Calculations on a W-for-Cd substitution (W$_{\mathrm{Cd}}$) in zinc-blende cadmium(II) telluride in F-43m (in its lowest form at each charge) with DFT-r2SCAN (remark: not checked against measurements) yield an algebraically smallest eigenvalue of P$_{ij}$, the elastic dipole tensor, in the 0 charge state (positive if the crystal expands) of -4.1 eV, an intermediate principal elastic dipole component, charge 0 (sign convention: positive = expansive) of -0.4 eV and a maximum eigenvalue of the elastic dipole tensor P$_{ij}$ for q = 0 (positive = expansive) of -0.4 eV. Calculations on a gain peak (mostly the umbrella of CH3 bonded to Al) in the infrared difference spectrum (after less before, reacting groups only, field normal to the surface, 20 cm-1 line width) of the step O-SiMe3* + Al2Me6 → O-Al2Me5* + SiMe4 (earlier: SiMe3(NMe2) binds at O-H and loses NMe2 as HNMe2) on α-cristobalite SiO$_2$(101) surface with 4.9 single silanol groups per nm² (1.6 nm² cell) with r2SCAN+rVV10 (remark: not checked against measurements; the product may have lower forms) yield an increase in I$_{IR}$ per cell, reported as one line of the same peak amplitude of 28 km/mol. Calculations on the aqueous cleavage of the Zr-O bond of Zr(OH)3-OZr(OH)3 (a cluster model of ZrO2) by water (no further explicit waters, etchant at 1 mol/L, hydrolysis) with r2SCAN-D4/SMD//B3LYP-D4 (remark: this method missed its lab check; the metal has fewer neighbors than in many solids, so may react far more easily than its film; the metal may hold too few waters; ωB97M-V's barriers on metals are below measured ones; forms with a further bridge, which can be much lower, were left out) yield an overall free-energy barrier ΔG‡ (25 °C, largest climb from the reactants or any earlier minimum) of 53.9 kJ/mol and a lg(k/s⁻¹) per bond from Eyring theory in pure H2O at 25 °C of 3.4. With r2SCAN + Kubo-Greenwood on PBEsol geometries, we obtain for randomly placed Sn atoms on Rh sites in Rh in Fm-3m (2.9 per 100 lattice sites, atoms at rest, averaged over directions) a residual resistivity ρ$_0$ of 10.0 μΩ cm and a specific residual resistivity of the defects ρ$_0$/c of 3.5 μΩ cm per % of sites. Calculations on the Zn–F complex (Zn$_{\mathrm{Ga}}$–F$_{\mathrm{i}}$) in wurtzite gallium mononitride in P6$_3$mc (in its lowest form at each charge) with DFT-HSE06 (remark: not checked against measurements) yield a formation energy relative to the unstrained crystal at -1.5% hydrostatic volume strain, defect charge 0 of 222 meV, a formation energy relative to the unstrained crystal at +1.5% hydrostatic volume strain, defect charge 0 of -217 meV, a formation energy at -2% (001) biaxial strain relative to the unstrained crystal, q = 0 of 521 meV, a formation energy at +2% (001) biaxial strain relative to the unstrained crystal, q = 0 of -530 meV, an E$_{form}$(ε = -1%) − E$_{form}$(ε = 0), uniaxial σ ∥ [100], q = 0, lowest-energy orientation of 33 meV and an E$_{form}$(ε = +1%) − E$_{form}$(ε = 0), uniaxial σ ∥ [100], q = 0, lowest-energy orientation of -140 meV. With r2SCAN ΔSCF on r2SCAN+rVV10 geometries, we obtain for a Si atom (in a molecule with no bond to the surface; bonded to N and 3 C) of intact adsorbed SiMe3(NEt2) on Ru(0001), with a full layer of H in fcc hollows (coverage 0.99 per nm²) (remark: not checked against measurements; at best metastable, as a reacted form is lower; the hole is probably overscreened in this small cell) a core-level Si 2p3/2 binding-energy shift (relative to Si bonded to N and 3 C in gaseous SiMe3(NEt2), after adding the adsorbate-free surface's work function) of -0.66 eV and a final-state (screening) part of the Si 2p3/2 shift (relative to Si bonded to N and 3 C in gaseous SiMe3(NEt2), after adding the adsorbate-free surface's work function) of -1.21 eV. Calculations on Al-doped polar orthorhombic HfO$_2$ (Pca2₁) with Al on 12.5% of cation sites and charge-compensating vacancies on 3.12% of O sites ((111) film at 0% biaxial strain, one quasi-random Hf28Al4O62 cell, uniform polarization reversal through the tetragonal structure) with HSE06 on r2SCAN+rVV10 geometries (remark: not checked against measurements; a more distorted form of the stress-free polar phase is lower; the tetragonal structure is distorted; the reversed state isn't stable) yield a ΔE‡ to reach the t phase of 13.2 meV per formula unit. With DFT-HSE06, we obtain for the B–P complex (B$_{\mathrm{Si}}$–P$_{\mathrm{Si}}$) in hafnon (hafnium(IV) silicate) (charge +1, spin 1/2, about Cs symmetry, nucleus: Hf with 8 O at 2.06 to 2.32 Å, 2.32 Å from the atom with the most spin) (remark: the isotropic part lacks core polarization) a ¹⁷⁷Hf Fermi contact hyperfine interaction of -10.7 MHz and a ¹⁷⁷Hf dipolar HFC A$_{dip}$ (A∥ = A$_{iso}$ + 2A_dip) of -0.69 MHz.